We ran r2SCAN+D4 on a Br atom occupying a Cl lattice site in Cu2Te2O5Cl2 (space group P-4) (substituted fraction x = 1/8) (remark: not the ground state; doubtful: it includes the strain energy of another functional's geometry) and found that its substitutional energy is 0.33 eV.
We ran DFT (r2SCAN) on an Ag atom occupying a Pd lattice site in PdF4 (space group I41md) (substituted fraction x = 1/8) and found that its total spin magnetic moment of the cell is 1 μ_B and its maximum spin magnetic moment on a single atom is 0.275 μ_B.
We ran HLE17 on BiAlTe3 (space group P21/m) and found that its electron effective mass m* is 0.30 m_0.
We ran DFT-PBEsol on a Sn atom occupying a Mg lattice site (site 2 of 3) in Mg7In (space group P-6m2) (doped with 2.38% tin) and found that its density of electronic states g(E) within roughly 0.4 eV on either side of the Fermi level is 0.424 states/eV per atom.
We ran r2SCAN+rVV10 on Co2GaGe2 (0001) (space group P-3m1) (4.7 Å thick film) (remark: doubtful: it includes the strain energy of another functional's geometry) and found that its surface energy is 1.27 J m-2.
When a neutral Al vacancy (next to 1 Ag, 2 Al, 3 Cu and 6 Ti) in Ti4AgCu3Al4 (space group Amm2) (supercell of 36 atoms) is calculated with r2SCAN+rVV10 (remark: doubtful), the total spin magnetic moment of the cell is 16.19 μ_B.
We ran DFT (r2SCAN) on a (010)-oriented film of Hf3Pd2NiGaAl2 (~12 Å thick ({10-10} of the parent hexagonal lattice), outermost Pd replaced by Pt) and found that its work function φ is 4.23 eV.
When undoped Ca2Sb2O7 (Imma) is measured, the band gap is 4.02 eV. We ran hybrid DFT (HSE06) on a Se atom occupying an O lattice site (2-fold site) in weberite Ca2Sb2O7 (substituted fraction x = 1/28) and found that its computed widest DOS gap near the Fermi level EF is 2.803 eV and its computed ε(lowest unoccupied) − ε(highest occupied) is 2.803 eV.